DFT results

[r²SCAN] amorphous Si47B28Al25 oxynitride with 47% N (remark: a learned potential made the glass): εs = 6.419
[r²SCAN] melt-quenched amorphous Si28Mg5.3Al2.1O64.5 (remark: a learned potential made the glass): εs = 4.869
[r²SCAN] melt-quenched amorphous Ga38In2O60 (remark: a learned potential made the glass): εs = 11.208
[r²SCAN] amorphous Ta81Hf11Ga8 oxide (remark: a learned potential made the glass): εs = 18.412
[r²SCAN] melt-quenched amorphous Si–Al–O–N (22.1 at.% Si, 18.1 at.% Al, 37.1 at.% O and 22.7 at.% N) (remark: a learned potential made the glass): εs = 7.917
[r²SCAN] melt-quenched amorphous BCN:H (40 at.% B, 23 at.% C, 10 at.% N and 27 at.% H, density 1.783 g/cm³) (remark: a learned potential made the glass): εs = 7.143
[r²SCAN] amorphous Nb49Ta31Zr20 oxide (remark: a learned potential made the glass): εs = 19.778
[r²SCAN] melt-quenched amorphous GeSbSe (atomic ratio Ge:Sb:Se = 31:16:53) (remark: a learned potential made the glass): εs = 23.098
[r²SCAN] melt-quenched amorphous Y16.5Zr9.4Al8.2Hf3.4O62.5 (remark: a learned potential made the glass): εs = 17.585
[r²SCAN] melt-quenched amorphous Si–Mg–B–O–N (25.6 at.% Si, 9.1 at.% Mg, 4.7 at.% B, 47.3 at.% O and 13.3 at.% N) (remark: a learned potential made the glass): εs = 6.402
[r²SCAN] melt-quenched amorphous Zr20.7Hf12.7O66.7 (remark: a learned potential made the glass): εs = 21.655
[r²SCAN] melt-quenched amorphous Si–Y–O–N (33.1 at.% Si, 9.3 at.% Y, 12.7 at.% O and 44.9 at.% N) (remark: a learned potential made the glass): εs = 11.459
[r²SCAN] melt-quenched amorphous Al19.8Si10.3Ti6.6O63.4 (remark: a learned potential made the glass): εs = 8.745
[r²SCAN] amorphous In54Ge25Sn15Zn6 oxide (remark: a learned potential made the glass): εs = 14.078
[r²SCAN] amorphous Al69B23Si8 oxide (remark: a learned potential made the glass): εs = 6.989
[r²SCAN] melt-quenched amorphous SiN0.538 (density 2.270 g/cm³) (remark: a learned potential made the glass): εs = 11.725